DFT results

With HSE06 hybrid DFT, we obtain for an N dangling bond (backed by two Ga and one Al) near the interface of Al2O3 on Al0.25Ga0.75N(0001) (1.1 Å into the Al0.25Ga0.75N from interface 2, the N face, (000-1), of Al0.25Ga0.75N against Al2O3, total charge +1, reaction: among the atoms of N-H + H on an anion, a step that breaks N-H and O-H and forms N-H and O-H) (remark: one path at one site in one model; not checked against measurements) an initial state energy (EIS) with respect to the isolated neutral DB, gaseous H2 and a hole at the Al0.25Ga0.75N valence band edge of -3.78 eV and a product-state energy referenced to the neutral dangling bond alone, gaseous H2 and a hole at the valence band edge of Al0.25Ga0.75N of -3.78 eV.